DFT results

B2 CoTi (space group Pm-3m, no. 221) by r2SCAN meta-GGA → D_calc 6.648 g/cc, mean nearest-neighbour distance 2.588 Å, a 2.988 Å, average distance from the Ti site to its 12 nearest neighbors 2.721 Å; vs expt.: a = 2.994 Å (cubic)